r2SCAN gives calcium nickel silicide (Ca₂Ni₂Si) (#71) an absorptive part of the interband relative permittivity at 0.5 eV of 16, an absorptive part of the interband relative permittivity at 0.75 eV of 15, an absorptive part of the interband relative permittivity at 1 eV of 19, an absorptive part of the interband relative permittivity at 1.25 eV of 21, an absorptive part of the interband relative permittivity at 1.5 eV of 19 and an absorptive part of the interband relative permittivity at 2 eV of 13.
r2SCAN predicts that ScPt2Cu (Pmmm) has an absorptive part of the interband relative permittivity at 3 eV of 14 and an absorptive part of the interband relative permittivity at 5 eV of 11.
r2SCAN gives yttrium scandium silver nitride (Y₂ScAgN) (#123) an absorptive part of the interband relative permittivity at 0.5 eV of 27, an absorptive part of the interband relative permittivity at 0.75 eV of 22, an absorptive part of the interband relative permittivity at 1 eV of 19, an absorptive part of the interband relative permittivity at 1.25 eV of 17, an absorptive part of the interband relative permittivity at 1.5 eV of 13 and an absorptive part of the interband relative permittivity at 2 eV of 9.3.
r²SCAN+rVV10 predicts that Au2P2S6 (C2/m) has an absorptive part of the interband relative permittivity at 3 eV of 3.3 and an absorptive part of the interband relative permittivity at 5 eV of 7.6.